Computed values

Within evGW0@r2SCAN, monoclinic BaC2N2Se2 (No. 15) is found to have a computed E_g^dir of 6.242 eV.
Within r2SCAN+D3(BJ), Ti6TeSe3 (Amm2) is found to have a D_calc of 5.623 g/cm^3, an average nearest-neighbor distance of 2.611 angstrom, a lattice parameter a of 4.780 angstrom, a lattice parameter b of 4.779 angstrom, a unit-cell edge length c of 16.85 angstrom and an average bond length from Te to its 5 closest atoms of 2.782 angstrom.
tetragonal NaGaGeS4 (No. 82) was studied in DFT (r2SCAN), where its average electron effective mass equals 0.49 m_e.
rhombohedral CaCu4P2 (No. 166) was studied in AM05, where its E_form equals -0.45 eV per atom.
tetragonal ScIrGa5 (No. 123) was studied in DFT (LDA), where its average DOS within approximately ±0.2 eV of the Fermi level equals 0.316 states/eV per atom.
tetragonal Ca2IrH5 (No. 107) was studied in SOGGA, where its incompressibility equals 56 GPa.
hexagonal W4ZnGeC2 (No. 187) was studied in hybrid DFT (HSE06), where its computed bandgap equals 0.00 eV.
orthorhombic Sr2CoIrIn4 (No. 38) was studied in DFT-PBEsol, where its wavenumber of the lowest-lying optical phonon at the Brillouin zone centre (negative if imaginary) equals 73.78 1/cm.
rhombohedral Ca2PtBi3 (No. 155) was studied in DFT (r2SCAN) (remark: doubtful: this method may have relaxed the cell to another structure than the given one), where its incompressibility equals 27 GPa.
MgScInAl (Pmmm) was studied in hybrid DFT (HSE06), where its average DOS within approximately ±0.2 eV of the Fermi level equals 0.254 states/eV per atom, its average Fermi velocity equals 8.724 10⁵ m/s, its isotropic shear modulus μ (Hill approximation) equals 54.09 GPa, its Young's modulus (Voigt–Reuss–Hill average) equals 128.6 GPa, its ν (Hill average) equals 0.189 and its polycrystalline longitudinal elastic wave velocity v_l equals 5.710 km s⁻¹.
Within hybrid DFT (HSE06), monoclinic In2Al3GaAs4P2 (No. 8) (P = 4 GPa) is found to have a maximum first-shell bond length around phosphorus of 2.516 angstrom and a change in cell volume of -4.854 %.
Within DFT-PBEsol, Nb2Mn3Ge (R-3m) is found to have an atomic volume of 13.3 Å³ per atom.
cubic ZnLaScCd (No. 216) was studied in hybrid DFT (HSE06), where its incompressibility equals 58 GPa.
Within HISS, TiAuGa2 (P4/mmm) is found to have a computed bandgap of 0.00 eV.
hexagonal LiIrTe2 (No. 194) was studied in vdW-DF3-opt2, where its E_form equals -0.30 eV per atom.
Within rVV10, orthorhombic silicon disulfide is found to have a wavenumber of the lowest-lying optical phonon at the Brillouin zone centre (negative if imaginary) of 82.01 1/cm.